Compound	Symmetry	System	Method	Result
HgZnS2	P-4m2	P substituting for S, 1 in 16	DFT-r2SCAN	calculated widest gap near the Fermi level 0.824 eV; calculated gap between filled and empty levels 0.000 eV
HfAuZn4	P6/mmm	(11-20) surface, 6.4 Å film	PET-MAD-S 1.6 (machine-learned potential)	surface energy 1.41 J/m²
Y3Ag2In	P4/mmm	(101) surface, 10.3 Å film	DFT-r2SCAN	density of states within about 0.2 eV of the Fermi level 0.985 states/eV per atom
WNb$_{6}$C$_{2}$N$_{5}$	P1, No. 1	neutral V$_{\mathrm{Nb}}$ (site 1 of 6), 28 atoms/cell	DFT-r2SCAN	mean outward shift of the defect site's first shell of neighbours 0.099 Å; largest shift of a host atom 0.156 Å
SnPb$_{2}$Se$_{3}$	P2/m, No. 10	I$_{\mathrm{Se}}$ (site 3 of 4), sublattice concentration 1/12	MACE-MPA-0 (machine-learned potential)	substitution energy 0.22 eV
Zn$_{2}$CuP$_{2}$O$_{8}$ (0 0 1) surface	P-1, No. 2	t$_{film}$ = 18.4 Å	DFT-r2SCAN	largest spin moment on one atom 0.703 μB
Cu$_{5}$Au$_{4}$Ni (1 1 0) surface	P4/mmm, No. 123	t$_{film}$ = 6.2 Å	DFT-PBEsol	density of states within about 0.2 eV of the Fermi level 0.565 states/eV per atom
ordered ZnSe$_{0.4}$Te$_{0.6}$	Imm2, No. 44	neutral Li$_{\mathrm{i}}$, 30-atom supercell, elemental reference states	SevenNet-l3i5 (machine-learned potential)	formation energy -1.01 eV
Al$_{5}$Cu$_{5}$Ag$_{2}$	P3m1, No. 156	Au$_{\mathrm{Ag}}$ (next to 9 Ag and 3 Cu), sublattice concentration 1/8	rev-vdW-DF2	density of states within about 0.4 eV of the Fermi level 0.317 states/eV per atom
TiHfGe$_{2}$O$_{8}$	P2, No. 3	-	DFT-HSE06	calculated widest gap near the Fermi level 4.327 eV; calculated gap between filled and empty levels 4.327 eV
Bi$_{3}$Te$_{4}$	R-3m, No. 166	nanosheet, 1 ML	rVV10	calculated band gap 0.00 eV
Pd$_{2}$Sr$_{2}$Ba (1 1 0) surface	Cmc2$_{1}$, No. 36	t$_{film}$ = 13.2 Å	mBEEF	calculated band gap 0.00 eV